Computed values

Calculations on a complex of Si on the Sb site and a vacant Sb site in GaSb (gallium antimonide) (charge +2, atom: Ga with 1 Si at 2.39 Å and 2 Sb at 2.64 Å, 2.4 Å from the defect) with HSE06 ΔSCF on r2SCAN geometries (remark: such values missed their lab check, which had only other elements; one k-point can split like atoms by about 0.3 eV) yield a core-level Ga 2p binding-energy shift (relative to the perfect crystal) of 0.60 eV.

Calculations on an F atom (bonded to Ti of the surface) of reacted NF3 (split into F2HN (with H from the slab, with no bond to the surface) and F (on Ti)) on TiN(111), with a full layer of NH in the places of the next N (coverage 1.08 per nm²) with r2SCAN ΔSCF on r2SCAN+rVV10 geometries (remark: not checked against measurements; an idealized termination; other products may be lower) yield a core-level F 1s binding-energy shift (relative to F bonded to N in gaseous NF3, after adding the adsorbate-free surface's work function) of -7.30 eV, an initial-state part of the F 1s shift (relative to F bonded to N in gaseous NF3, after adding the adsorbate-free surface's work function) of -4.51 eV and a final-state (screening) part of the F 1s shift (relative to F bonded to N in gaseous NF3, after adding the adsorbate-free surface's work function) of -2.79 eV.

Calculations on the gas-phase silylation Mo(CH2CHCH2)Cp(CO)2 + SiH2Cl2 → Mo(SiHCl2)Cp(CO)2 + CH3CHCH2 with ωB97X-D3(BJ) yield a H-C distance (new bond in the second product) of 1.10 Å and a H-C Mayer bond order (new bond in the second product) of 0.96.

With r2SCAN+rVV10, we obtain for a loss peak (mostly the O-H stretch of hydrogen-bonded OH bonded to two Hf) in the infrared difference spectrum (after less before, reacting groups only, field normal to the surface, 20 cm-1 line width) of the step O-HfCl3* + H2O → O-HfCl2(OH)* + HCl (earlier: HfCl4 binds at O-H and loses Cl as HCl) on a-HfO<sub>2</sub> terminated by OH at an areal density of 6.7 nm⁻² (1.2 nm² cell) (remark: such values missed their lab check in r2SCAN+rVV10; one small patch, and a learned potential made the glass; the product may have lower forms) a harmonic wavenumber of 2540 cm-1.

With HSE06 ΔSCF on r2SCAN+rVV10 geometries, we obtain for a surface In atom (bonded to 5 O, and to F of the adsorbate; 1.7 Å below the adsorbate-free surface's top heavy atom) beside reacted HF (split into F (on In) and H (on O)) on hydroxylated bixbyite In2O3(111), with 3.4 bridging OH per nm² (coverage 0.56 per nm²) (remark: its lab check passed, but had no case like this; other products may be lower) a core-level In 3d5/2 binding-energy shift (relative to the substrate's own line) of 0.46 eV.

With r2SCAN+rVV10, we obtain for the reaction Si-Si + H2 → Si-H + H-Si of one molecule with one Si-Si bond in silicon-rich hydrogenated amorphous silicon nitride (SiN:H) with 13% H (modelled as Si52N56H16) (at one 2.37 Å bond picked for a low product, with the attacked Si bonded to 3 N and 1 Si, and the leaving Si to 3 N and 1 Si at angles of 98°, 98° and 117° to the bond) (remark: this method missed its lab check on reaction energies; the glass is a bond-switching model) a free energy of reaction (each gas at 1 bar, 25 °C) of -0.04 eV, a free energy of reaction (each gas at 1 bar, 400 °C) of 0.47 eV and a free energy of reaction (each gas at 1 bar, 900 °C) of 1.16 eV.

With r2SCAN+rVV10, we obtain for Ge-doped wurtzite ZnO with Ge on 2.08% of cation sites and charge-compensating vacancies on 2.08% of cation sites (stress-free, one quasi-random Zn46GeO48 cell) a density of 5.685 g/cm³, an effective polar phonon frequency (perpendicular to c) of 391 cm-1 and an effective polar phonon frequency (along c) of 366 cm-1.

Calculations on a complex of Cd on the In site and S on the P site in InP (indium phosphide) (charge 0, atom: Cd with 3 P at 2.52 Å and 1 S at 2.70 Å, part of the defect) with r2SCAN ΔSCF (remark: such values missed their lab check, which had only other elements; one k-point can split like atoms by about 0.3 eV) yield a core-level Cd 3d binding-energy shift (relative to Cd on In's site at charge -1) of 0.53 eV, an initial-state part of the Cd 3d shift (relative to Cd on In's site at charge -1) of 0.43 eV and a final-state (screening) part of the Cd 3d shift (relative to Cd on In's site at charge -1) of 0.10 eV.

With LAK on r2SCAN geometries, we obtain for an O atom (bonded to 1 Ga and 3 Zn; to 1 Ga and 2 Zn without the defect; 3.88 Å from the defect) at interstitial H (charge +1; as a hydroxyl; nearest metals Zn at 2.3 Å, Zn at 2.5 Å, Ga at 2.6 Å, Zn at 2.8 Å and Zn at 2.9 Å) in amorphous Ga-Zn mixed oxide with a molar Ga-to-Zn ratio of 1:2 (remark: such values missed their lab check; a learned potential made the glass) a quadrupole coupling C_Q of ¹⁷O of -2.45 MHz.

With rev-vdW-DF2, we obtain for the band of the bend of OH bonded to Si (mixed with the Si-O stretch of OH bonded to Si; motion of the slab's own bonds; one mode per cell) on Si<sub>0.5</sub>Ge<sub>0.5</sub>(100) with every dimer's Si capped by OH and its Ge by H, the OH groups on alternate sides of the row (1.2 nm² cell) (remark: one random arrangement of the alloy) a harmonic wavenumber of 859 cm-1.

With rev-vdW-DF2, we obtain for an ordered monolayer of the phosphonic acid C12H27O3P (R-PO(OH)2 → RPO3H* + ½ H2, R = dodecyl) on pristine (110) facet of Cu (4.46 molecules per nm², 2 per cell) (remark: this kind of calculation missed its lab check) a monolayer thickness (from the uncoated surface's top atom to the molecules', not counting H) of 14.4 Å.

Calculations on a complex of Mg on the Ga site and Mg on the Ga site in GaP (gallium phosphide) (charge -1, spin 1/2, about C2v symmetry, nucleus: P with 2 Ga at 2.30 to 2.31 Å and 2 Mg at 2.49 to 2.50 Å, with the most spin) with PBEsol on HSE06 geometries (remark: probably depends on the cell's size) yield a net spin on the atom (in its Voronoi cell) of 0.194 electrons.

With r2SCAN + T-matrix and Boltzmann transport, we obtain for N on the O site in ZnO (zinc oxide) (charge +1, 2 unpaired electrons, no free-carrier scattering, averaged over directions) (remark: this method missed its lab check on dopants that give free carriers; the defect's scattering is probably a little low; leaves out scattering by the defect's spin or reorientation; sensitive to a small gap between the defect's levels) a threshold defect concentration (lowering the lattice thermal conductivity at 300 K by 10%) of 2.2e+19 cm⁻³ and a threshold defect concentration (lowering the lattice thermal conductivity at 300 K by 50%) of 3.2e+20 cm⁻³.

With LAK on r2SCAN geometries, we obtain for an H atom (of a hydroxyl; nearest O at 0.975 and 2.35 Å; its O has In at 2.30 Å (which has 6 O), In at 2.31 Å (6 O)) at interstitial H (charge -1; as a hydroxyl; nearest metals In at 2.7 Å, In at 2.8 Å, Zn at 2.9 Å, In at 3.2 Å and In at 3.3 Å) in In-Ga-Zn oxide (amorphous, 10:1:1 metal atomic ratio) (remark: such values missed their lab check, which had only other elements; a learned potential made the glass; it may ionize in a larger cell; metals trap two of the electrons, and in HSE06 such forms are almost never as stable as charge +1) a quadrupole coupling C_Q of ²H of 0.280 MHz and a field-gradient asymmetry η of 0.06.

With HISS, we obtain for a near-interface P–H complex (P on the Ge site) in GeO<sub>2</sub>/Ge(001) (3.6 Å into the Ge from interface 1) (remark: one site in one model; not checked against measurements) a binding energy (positive if bound) relative to a free H atom (charge +1 before and after) of 1.07 eV, a binding energy (positive if bound) relative to a free H atom (charge 0 before and after) of 1.97 eV, a binding energy (positive if bound) relative to a free H atom (Fermi level at the VBM of Ge) of 1.13 eV, a binding energy (positive if bound) relative to a free H atom (Fermi level at mid-gap of Ge) of 1.59 eV and a binding energy (positive if bound) relative to a free H atom (Fermi level at the CBM of Ge) of 1.79 eV.

Calculations on surface Ni(CH<sub>2</sub>CHCH<sub>2</sub>)<sub>2</sub> splitting into Ni(CH<sub>2</sub>CHCH<sub>2</sub>) and CH<sub>2</sub>CHCH<sub>2</sub>, all adsorbed, on Ni/Si-terminated NiSi(111) precovered with 2.6 N(CH<sub>3</sub>)<sub>2</sub> per nm² (1.16 nm² cell) with r2SCAN+rVV10//rev-vdW-DF2 (remark: the same calculation in rev-vdW-DF2 missed its lab check on clean surfaces' barriers; the layer rearranges into a higher form than its reference, and a lower one may exist; any barrier to entering the layer is left out; no saddle was found on the path) yield an energy of the proposed path's top relative to the gas-phase reactant of -1.51 eV.